Computed values

| crystal | system | theory | remark | result |
|---|---|---|---|---|
| lone sodium adatom on monolayer MoS2 | - | transition-state theory on r2SCAN+rVV10 | this method missed its lab check on barriers; may depend on the cell and k-mesh | single-path hopping rate in the most favorable direction at 25 °C 4.5e+10 s⁻¹; single-path hopping rate in the most favorable direction at 100 °C 1e+11 s⁻¹ |
| Al diffusion along the coincidence interface of Cu(111) with W(110) | matched at 10:8 surface cells, rotated by 5.3°, W strained by -0.3% and -2.3% | DFT (PBEsol) | the same calculation in r2SCAN missed its lab check; an idealized interface | substitutional Al energy relative to the most stable Al site there 0.00 eV; energy of the Al–vacancy complex on Cu sites above the most stable Al configuration there 0.92 eV |
| clean α-Al2O3(0001) | Cl atom (in BCl2; bonded to B, and to Al of the surface) of the adsorbed product of the step BCl3 → BCl2* + Cl*, θ = 0.73 nm⁻² | r2SCAN on r2SCAN+rVV10 geometries | the product may have lower forms | ground-state QTAIM charge of Cl -0.71 e; QTAIM charge of Cl in the presence of the core hole, including the hole's charge 0.02 e; Bader electrons gained by the adsorbate upon core-hole creation (overestimates the charge transfer) 0.18 |
| one H2O molecule on suspended graphene containing a single-ring six-atom hole | - | r2SCAN+rVV10 | r2SCAN+rVV10 missed its lab check on the few such cases measured; one such state, which may not be the lowest | ΔE for dissociative chemisorption from the free gas -6.91 eV |
| amorphous In-Ga-Zn oxide (In:Ga:Zn = 2:3:1) | O atom (of a hydroxyl; neighbours Ga at 1.84 Å (which has 4 O), In at 2.13 Å (6 O); H at 1.029 Å; 1.03 Å from the defect) at interstitial H (charge -1; as a hydroxyl; nearest metals Ga at 2.1 Å, Ga at 2.3 Å, In at 2.4 Å, Zn at 2.7 Å and Zn at 3.2 Å) | HSE06 ΔSCF on r2SCAN geometries | a learned potential made the glass; the structure isn't a minimum in HSE06; metals trap two of the electrons, and in HSE06 such forms are almost never as stable as charge +1; without the cell's charged background, about 0.2 eV higher per unit of positive charge | O 1s core-level binding energy shift relative to the O average in the defect-free film 0.90 eV |
| short-circuited Ru(0001)/HfO2(111)/Ru(0001) capacitor with a polar Pca2_1 film | 6 cation planes thick, hcp Ru strained to fit the film, abrupt single-domain model, polarization counted from cubic fluorite, with 1/2 O removed and 1/2 N added for each outermost cation at its top interface, polarized away from the top interface | LDA on r2SCAN+rVV10 geometries | not checked against measurements; includes any change in the interface's reconstruction | energy change from the stoichiometric interface (relative to O2 and N2 at 0 K, uncorrected) 2.15 eV per O replaced |
| the reaction Ru(Me-amd)2(CO)2* → Ru(Me-amd)2(CO)* + CO* on Ru(0001) precovered with 5.0 H per nm² | 1.59 nm² cell, Me-amd: N,N'-dimethylacetamidinate | harmonic transition-state theory on optB88-vdW//rev-vdW-DF2 | the same calculation in rev-vdW-DF2 missed its lab check on clean surfaces' barriers; the search may have missed a lower arrangement of the layer; may be too fast, as any rise to the separated fragments isn't counted | 200 °C forward rate constant, log10(k/s⁻¹) 10.7; 300 °C forward rate constant, log10(k/s⁻¹) 11.2; 400 °C forward rate constant, log10(k/s⁻¹) 11.6 |
| rhenium at the Σ3 (112)[1-10] symmetric tilt grain boundary in fcc copper | Cu substitutional site, 2.5 Å off the boundary plane, 1 solute/0.63 nm² | r2SCAN meta-GGA | this method missed its lab check | E_seg relative to a substitutional site in bulk Cu (negative if bound) 0.08 eV |